formula, symmetry, case, observed, theory, remark, result
In2AlBP4, Amm2, "Zn substituting for Al, 1 in 4", -, LDA, -, calculated widest gap near the Fermi level 0.303 eV; calculated gap between filled and empty levels 0.000 eV
AlCu2Pd, "F-43m, #216", -, -, PET-MAD-S 1.6 (machine-learned potential), -, elastic constant C11 137.4 GPa; elastic constant C12 145.9 GPa; elastic constant C44 85.06 GPa
SnTi2(001) slab, "I4/mmm, #139", 4.5 Å thick, -, HSE06, -, work function 3.46 eV
Zr5S2, P-1, "neutral H interstitial, 28-atom cell", -, r2SCAN, -, largest shift of a host atom 0.035 Å
Ti2NbRu6Al3, P-3m1, -, -, PBEsol, -, volume 13.9 Å³ per atom
CrRu2Zn, "P4/mmm, #123", "substitutional Mg impurity at the Zn site (Mg_Zn), 12.5% Mg substitution", -, PBEsol, -, lattice constant a 2.890 Å; lattice constant c 6.169 Å; mean distance from the doped site to its 14 nearest neighbours 2.772 Å; change in volume per atom 0.666 %
CuHfInSe3, "Cmcm, #63", "substitutional Cd impurity at the In site (Cd_In), 1-in-6 replacement", -, HSE06, -, substitution energy 0.94 eV
CdMgSSe2Zn, "C2, #5", -, -, LDA, -, hole mass (harmonic mean over directions) 0.341 m_e; energy of mixing from MgCdZnS3 and MgCdZnSe3 in the Imm2 structure 3.986 meV/atom
Nb2MoRu, P4/mmm, "neutral Ru vacancy, 32-atom cell, from the pure elements", -, PET-MAD-S 1.6 (machine-learned potential), -, formation energy 2.60 eV
O4PuSr, "R-3m, #166", "substitutional P impurity at the O site (P_O) (4-fold site), 1-in-16 replacement", -, PBEsol, -, substitution energy 7.39 eV
Fe5Mn2(100) slab, "P-1, #2", 8.7 Å thick, -, HSE12s, -, magnetic moment 3.47 μB per atom
GaIn5Y6(010) slab, "Cmmm, #65", 15.6 Å thick, -, r²SCAN+D3(BJ)-ATM+SOC, -, work function 3.82 eV
Ga2IrLaPt, "Cmme, #67", "substitutional Sn impurity at the Ga site (Sn_Ga) (5-fold site), 1-in-12 replacement", -, PET-MAD-S 1.6 (machine-learned potential), -, substitution energy 0.53 eV
AgSn, I4/m, "(101) surface, 8.9 Å film", -, N12, -, work function 3.92 eV
Ta4MoS3Se7, R3m, -, -, HSE06+D3(BJ), -, density of states within about 0.4 eV of the Fermi level 0.444 states/eV per atom
Hf2IrCo2, -, "(100) film, about 10 Å thick (on the ordered crystal's own axes), with Ni for the outermost Co", -, r2SCAN, -, density of states within about 0.2 eV of the Fermi level 0.794 states/eV per atom
C2SiTi3, "P63/mmc, #194", "substitutional B impurity at the C site (B_C), 1-in-16 replacement", -, HSE06, -, density of states within about 0.4 eV of the Fermi level 0.243 states/eV per atom
magnesium difluoride, -, "(110) surface slab, approximately 10 Å thick, with H on the outermost F sites", -, HISS, -, calculated band gap 5.54 eV
MoSeTe, "P63mc, #186", "neutral Mo vacancy (V_Mo), supercell of 24 atoms", -, DD-RSH-CAM, doubtful, calculated widest gap near the Fermi level 0.275 eV; calculated gap between filled and empty levels 0.275 eV
Ca2S4Sn, "Ama2, #40", "neutral Sn on the Ca site (Sn_Ca) (5-fold site), supercell of 28 atoms", undoped Ca2S4Sn (orthorhombic): band gap 2.32 eV, v2-sregTM, -, calculated widest gap near the Fermi level 2.328 eV; calculated gap between filled and empty levels 2.328 eV
AuIn6Pd5, "P2/m, #10", "neutral Pd vacancy (V_Pd) (site 2 of 3), supercell of 24 atoms", -, PBEsol, -, density of states within about 0.4 eV of the Fermi level 0.344 states/eV per atom
MoV(010) slab, "Pmmn, #59", 13.0 Å thick, -, r²SCAN+SOC, -, density of states within about 0.2 eV of the Fermi level 0.934 states/eV per atom
HfS2TaTe2, "P3m1, #156", "neutral Hf vacancy (V_Hf), 24-atom cell, μi = μi(pure element)", -, LDA, doubtful: it includes the strain energy of another functional's geometry, formation energy 4.41 eV
CN3Nb2Ti2, "P4/mmm, #123", -, -, LDA, -, density of states within about 0.2 eV of the Fermi level 0.427 states/eV per atom